compound & system & functional & result \\
\hline
gas-phase abstraction Ru(C6H6)(chd) + H → Ru(cyclo[CH2CHCHCHCHCH])(C6H6) + H2 & chd: 1,3-cyclohexadiene & ωB97X-D3(BJ) & length of the first reactant's carbon–hydrogen bond undergoing reaction 1.10 angstrom; Mayer bond index for the C-H bond that reacts in the first reactant 0.94; q(Ru) (Hirshfeld, reactant 1) 0.32 e; partial charge on the reacting carbon atom of the first reactant (Hirshfeld) -0.08 e \\
transition state of the gas-phase abstraction Ir(acac)(CO)2 + H → Ir(CH3C(O)CHC(CH2)O)(CO)2 + H2 & doublet path; acac: acetylacetonate & ωB97X-D3(BJ) & breaking carbon–hydrogen bond distance 1.32 angstrom; order of the breaking carbon-hydrogen bond from Mayer analysis 0.51; H–H distance of the bond being formed 0.97 angstrom; Mayer BO (H-H, forming) 0.49 \\